DFT results

When an O vacancy (charge 0; 2.0 Å into the amorphous Al2O3 from the interface; nearest its centre are In at 1.3 Å, Al at 1.9 Å and O at 2.8 Å) in a stack of Al2O3 on InGaZnO4 (both amorphous) is calculated with PBEsol on HSE06 geometries (remark: atoms' shifts narrowly missed their lab check; one small model of the interface; includes a wider rearrangement of the stack), the initial-state Al 2p binding-energy shift caused by the defect (one atom 3.3 Å from the defect's centre) is 0.27 eV, the initial-state Ga 2p binding-energy shift caused by the defect (one atom 3.5 Å from the defect's centre) is 0.14 eV and the initial-state O 1s binding-energy shift caused by the defect (one atom 3.9 Å from the defect's centre) is 0.16 eV.